r2SCAN predicts that TlBC4N4 (I41/a) has an electron mass (in the ab plane) of 5.2 m_e and an electron mass (along c) of 1.5 m_e.
r2SCAN+rVV10 gives Y6TeSe5 (C2/m) a unscreened plasma energy of free electrons of 3.97 eV, a least unscreened plasma energy over polarisations of 3.07 eV, a lowest plasmon of 16.83 eV, a plasmonic quality −ε1/ε2 at 633 nm of 1.4, a sunlight absorbed by an opaque piece of 37 % and a daylight through a 10 nm film of 70 %.
r2SCAN+rVV10 predicts that CeYTe₃ (Cmcm) has a formation energy of -1.7 eV per atom.
r2SCAN+rVV10 gives Ga₂Te₂S (Imm2) a nearest neighbours (Ga–S) of 2.23 Å and a nearest neighbours (Ga–Te) of 2.63 Å.